DFT results

crystal  system  theory  remark  NQCC C_Q for ¹⁷O [MHz]
amorphous indium gallium zinc oxide with an atomic ratio of In:Ga:Zn = 3:1:1  O atom (bonded to 2 In and 1 Ga; 3.51 Å from the defect) at an O vacancy holding one H (charge +1; as H on metal; the missing O was bonded to 3 In; nearest metals In at 2.1 Å, In at 2.1 Å, In at 2.1 Å, Ga at 3.5 Å and In at 3.8 Å)  LAK on r²SCAN geometries  such values missed their lab check; a learned potential made the glass  3.94
amorphous indium gallium zinc oxide with an atomic ratio of In:Ga:Zn = 2:1:2  O atom (bonded to 2 In, 1 Ga and 1 Zn at 1.93 to 2.25 Å), undefected host, quenched structure no. 1  LAK on r²SCAN geometries  such values missed their lab check; a learned potential made the glass  -1.33
a-InGaZnO$_{4}$ model prepared by cooling at 3 K/ps  O atom (bonded to 1 Ga and 2 Zn at 1.82 to 1.90 Å), undefected host, quenched structure no. 2  HSE06 on r²SCAN geometries  such values missed their lab check; a learned potential made the glass  3.67
amorphous indium gallium zinc oxide with an atomic ratio of In:Ga:Zn = 2:2:1  O atom (bonded to 2 Ga and 1 Zn; 1.95 Å from the defect) at interstitial H (charge +1; as a hydroxyl; nearest metals Zn at 2.4 Å, In at 2.4 Å, Zn at 2.6 Å, Ga at 2.7 Å and Zn at 2.9 Å)  HSE06 on r²SCAN geometries  such values missed their lab check; a learned potential made the glass  5.07